Calculated properties

Compound, Symmetry, Case, Method, Result
Bi3Se4, R-3m, -, mBEEF, mean density of states in a window of roughly ±0.2 eV centred on E_F 0.397 states/eV per atom
V4Cr, "R-3m, #166", -, PBEsol, mean density of states in a window of roughly ±0.2 eV centred on E_F 1.407 states/eV per atom
Cu2PbS2Te, Imm2, at 0.5 GPa, vdW-DF3-opt2, mean density of states in a window of roughly ±0.2 eV centred on E_F 0.722 states/eV per atom
W5Cu, "P4/mmm, #123", -, BEEF-vdW, mean density of states in a window of roughly ±0.2 eV centred on E_F 0.610 states/eV per atom
Ti2MnPt2CuIn2, P-4m2, on the lattice of Ti2MnPt2CuAl2, HSEsol, mean density of states in a window of roughly ±0.2 eV centred on E_F 0.130 states/eV per atom
Nb3CoNi2Si3, "P3m1, #156", -, rSCAN, mean density of states in a window of roughly ±0.2 eV centred on E_F 0.481 states/eV per atom
LaAu3Al2, "P6/mmm, #191", -, HSE06, mean density of states in a window of roughly ±0.2 eV centred on E_F 0.361 states/eV per atom
LaZnGa, "Ima2, #46", -, HISS+SOC, mean density of states in a window of roughly ±0.2 eV centred on E_F 0.286 states/eV per atom
HfTe2, P-3m1, -, PBEsol, mean density of states in a window of roughly ±0.2 eV centred on E_F 0.316 states/eV per atom; avg. Fermi velocity v_F 5.206 10⁵ m/s
Nb3Al2, "P4/mbm, #127", at 20 GPa, PBEsol, mean density of states in a window of roughly ±0.2 eV centred on E_F 0.363 states/eV per atom
LiIr2CuO6, R3, -, PBEsol, mean density of states in a window of roughly ±0.2 eV centred on E_F 0.560 states/eV per atom
Zr4GeC2Se, "P-6m2, #187", -, PBEsol, mean density of states in a window of roughly ±0.2 eV centred on E_F 0.346 states/eV per atom; Hill-averaged shear modulus G_H 105.2 GPa; Young's modulus E in the Hill approximation 258.5 GPa; elastic modulus C11 276.6 GPa; elastic modulus C12 85.86 GPa; elastic modulus C13 103.1 GPa
TiNiGe, "P-6m2, #187", -, HSE06, mean density of states in a window of roughly ±0.2 eV centred on E_F 0.413 states/eV per atom; avg. Fermi velocity v_F 4.602 10⁵ m/s; Hill-averaged shear modulus G_H 84.00 GPa; Young's modulus E in the Hill approximation 216.7 GPa; elastic modulus C11 324.4 GPa; elastic modulus C12 137.1 GPa
NbV2C, Cmcm, -, rev-vdW-DF2, mean density of states in a window of roughly ±0.2 eV centred on E_F 0.522 states/eV per atom
BaCuSO, "Pmmm, #47", -, vdW-DF3-opt2, mean density of states in a window of roughly ±0.2 eV centred on E_F 0.430 states/eV per atom; avg. Fermi velocity v_F 4.197 10⁵ m/s
KAc2OsSe6, "Fm-3m, #225", -, LDA, mean density of states in a window of roughly ±0.2 eV centred on E_F 0.982 states/eV per atom; maximum site-projected spin moment 0.000 Bohr magnetons